r2SCAN predicts that the (100) surface of PrNb3O9 (Pna21) has a γ_surf of 1.1 J m-2.
r²SCAN+rVV10 predicts that the (332) surface of Ba4GeTe2 (I-42d) has a γ_surf of 0.6 J m-2.
PBEsol gives the (301) facet of Pt8V (I4/mmm) a γ_surf of 2.0 J m-2.
r2SCAN gives the (11-1) facet of Al8CoFe2 (C2/m) a γ_surf of 1.6 J m-2.
r2SCAN gives the (112) surface of La2MnO4 (I4/mmm) (remark: perhaps lowered by a distortion) a γ_surf of 0.7 J m-2.
r²SCAN+rVV10 predicts that the (001) surface of (CO2)2(SO3) (P21) has a γ_surf of 0.1 J m-2.
r2SCAN predicts that the (0001) facet of BiCaO6SrTa (R3) (remark: may be polar) has a γ_surf of 1.0 J m-2.
r²SCAN+rVV10 predicts that the (0001) facet of ScTe2Tl (R-3m) has a γ_surf of 0.3 J m-2.